According to DFT-r2SCAN, the bcc Mo(110) / 10.7 O atoms per nm² / bcc Mo(110) junction (listed from the bottom up, close-packed rows parallel) (remark: an idealized interface) has an average Bader charge of O atoms in the interlayer of -1.19 e and a min. O-Mo interatomic distance, d$_{min}$ of 2.02 Å. At the B2GP-PLYP-D3(BJ)//ωB97X-D3(BJ) level, the gas-phase dissociative electron attachment e⁻ + Y(iPr-fmd)2 → Y(iPr-fmd) + iPr-fmd⁻ (iPr-fmd: N,N'-diisopropylformamidinato) (remark: not checked against measurements) shows a reaction threshold energy from thermochemistry at 0 K of 2.84 eV. According to DFT-r2SCAN, WSi$_{2}$(103) surface in No. 139 (C11b, 16.2 Å slab model, (1×1) relaxed, interlayer d = 2.00 Å at the cleavage plane, W and Si in both terminating layers, W at 2.04 Å under the highest surface atom) has an atomic displacement along the outward surface normal from the bulk-truncated position of 0.03 Å, an in-plane displacement from the bulk position of 0.03 Å, a QTAIM atomic charge of 0.13 e and a closest W-Si contact of 2.599 Å. According to r²SCAN+rVV10, the reaction [C2H3O2]* + HfI4 → I* + [C2H3O2]HfI3 at a full inhibitor layer of acetic acid (bound by AcOH + NH2* → C2H3O2* + NH3; 4.3 per nm²), less one molecule per cell, on amorphous Si$_{3}$N$_{4}$ with 4.3×10¹⁴ cm⁻² NH$_{2}$ and 4.3×10¹⁴ cm⁻² NH (slab cell with a surface area of 1.16 nm²) (remark: one patch of a glass that a learned potential made; the slab has a lower form) has a TS bond length of the reacting Hf–O pair of 2.40 Å, a TS bond length of the reacting I–Si pair of 3.08 Å, a TS bond length of the reacting Hf–I pair of 2.86 Å and a TS bond length of the reacting O–Si pair of 2.25 Å. At the DFT-r2SCAN level, Si on a lattice site in Ta in No. 229 (remark: the same calculation in PBEsol missed its lab check) shows a diagonal component of the isotropic elastic dipole tensor, P$_{11}$ = P$_{22}$ = P$_{33}$ (positive for lattice expansion) of -6.2 eV. At the PBEsol + a Boltzmann size-effect model level, L21 ScNi$_{2}$Ga (orientation-averaged, single crystal, diffuse surface scattering (p = 0)) (remark: not checked against measurements; its bulk resistivity comes from a calculation that missed its lab check) shows a line resistivity at 295 K (5 nm CD, aspect ratio 1) of 37.7 μΩ·cm, a line resistivity at 295 K (10 nm CD, aspect ratio 1) of 28.2 μΩ·cm, a line resistivity at 295 K (20 nm CD, aspect ratio 1) of 23.5 μΩ·cm and a line resistivity at 295 K (50 nm CD, aspect ratio 1) of 21.0 μΩ·cm. According to scalar-relativistic r²SCAN, an isolated neutral Al–Ca atom pair (energetically most favorable electronic state identified) has an ε$_{HOMO}$(R = 1 Å) of -3.09 eV, an ε$_{HOMO}$(R = 1.1 Å) of -2.34 eV, an ε$_{HOMO}$(R = 1.2 Å) of -2.53 eV, an ε$_{HOMO}$(R = 1.3 Å) of -2.59 eV, an ε$_{HOMO}$(R = 1.4 Å) of -2.64 eV and an ε$_{HOMO}$(R = 1.5 Å) of -2.65 eV. According to transition-state theory on r²SCAN on r²SCAN+rVV10 geometries, one Ar atom in amorphous-phase Nb$_{2}$O$_{5}$ (remark: not checked against measurements; a learned potential made the glass; uncertain by an order of magnitude or more; a real film may be far more permeable; in some cells the top is approximate, as no saddle converged) has a median log10 gas permeability over 5 cells (mol·m⁻¹·s⁻¹·Pa⁻¹, dilute limit, 25 °C) of -58.3, a median log10 gas permeability over 5 cells (mol·m⁻¹·s⁻¹·Pa⁻¹, dilute limit, 200 °C) of -42.0 and a median log10 gas permeability over 5 cells (mol·m⁻¹·s⁻¹·Pa⁻¹, dilute limit, 400 °C) of -33.8.